At the r²SCAN+rVV10 level, hexagonal SrAs(10-10) grown on trigonal Te(10-10) shows a work of separation of 0.979 J m⁻², a shortest nearest-neighbour distance across the interface of 2.68 Å and an interface dipole Δ of -1.90 eV.
At the r²SCAN+rVV10 level, α-Ga(100) grown on rhombohedral Al4C3(0001) (remark: this method failed a lab check: work of separation) shows a work of separation of 0.796 J m⁻².
According to r²SCAN+rVV10, I4mm Pb2ZrTiO6(110) [perovskite (100)] on Fm-3m MgO(100) has a work of separation of 2.17 J m⁻², a shortest nearest-neighbour distance across the interface of 2.08 Å and an interface dipole Δ of 0.287 eV.
According to r²SCAN+rVV10, cubic LaCd(100) grown on orthorhombic NiGe(001) has a work of separation of 3.11 J m⁻², a shortest nearest-neighbour distance across the interface of 2.84 Å and a contact potential of -1.69 eV.
At the r²SCAN+rVV10 level, tetragonal Sn(100) grown on tetragonal Bi2O2Se(101) (remark: this method failed a lab check: work of separation) shows a work of separation of 0.567 J m⁻².
According to r²SCAN+rVV10, P-3m1 Pr2O2S(0001) on Fm-3m CaO(100) has a work of separation of 0.965 J m⁻², a shortest nearest-neighbour distance across the interface of 2.34 Å and an interface dipole Δ of 0.805 eV.
According to r²SCAN+rVV10, tetragonal InGaAs2(112) [zincblende (110)] grown on hexagonal WSe2(0001) has a work of separation of 0.260 J m⁻², a shortest nearest-neighbour distance across the interface of 3.45 Å and an interface dipole Δ of 0.0405 eV.
At the r²SCAN+rVV10 level, face-centered cubic Al(100) grown on orthorhombic FeAl6(001), fit 4 shows a work of separation of 2.06 J m⁻², a shortest nearest-neighbour distance across the interface of 2.31 Å and a contact potential of -0.0895 eV.